B2GP-PLYP-D3(BJ)//ωB97X-D3(BJ) predicts that the gas-phase ion-pair formation e⁻ + Mo(NtBu)H → MoH⁻ + NtBu⁺ (rearranged) + e⁻ (remark: not checked against measurements; a ground state's spin is unsure; spin-contaminated) has a thermochemical threshold E_th(0 K) of 9.92 eV. PBE0-D3(BJ)//ωB97X-D3(BJ) predicts that the gas-phase dissociative electron attachment e⁻ + GeCl(NMe2) → GeCl + NMe2⁻ (remark: not checked against measurements) has a thermochemical threshold E_th(0 K) of 2.82 eV. ωB97M-V//ωB97X-D3(BJ) predicts that the gas-phase ion-pair formation e⁻ + HfCl3(NEt2) → HfCl2(NEt2)⁺ (rearranged) + Cl⁻ + e⁻ (remark: not checked against measurements) has a thermochemical threshold E_th(0 K) of 8.06 eV. ωB97M-V//ωB97X-D3(BJ) gives the gas-phase electron–ZrF(OH) collision process yielding the Zr(OH)⁺ fragment ion, a neutral F atom and 2 free electrons (remark: not checked against measurements; a ground state's spin is unsure) a thermochemical threshold E_th(0 K) of 12.78 eV.